A surface Hf atom (bonded to 5 O and N, and to O of the adsorbate; 1.2 Å below the adsorbate-free surface's top heavy atom) beside intact adsorbed iPrOH on aminated m-HfO2(001) (3.8 μ-NH2 nm⁻², 3.8 μ-OH nm⁻²) (coverage 0.95 per nm²) was studied in PBEsol ΔSCF on r2SCAN+rVV10 geometries (remark: its lab check passed, but had no case like this; the surface is metastable, as it has a lower form; less sure for a transition metal in a compound), where its binding energy offset of the hafnium 4f7/2 photoemission peak from the substrate's own peak equals -0.14 eV.